When an O vacancy with added S near the interface of amorphous HfO2 on amorphous SiO2 (0.3 Å into the amorphous HfO2 from interface 1) is calculated with HSE (remark: one site in one model; this method missed its lab check), the isotropic part of the 33S hyperfine tensor at the atom with the largest spin, charge state +3 is 55.5 MHz.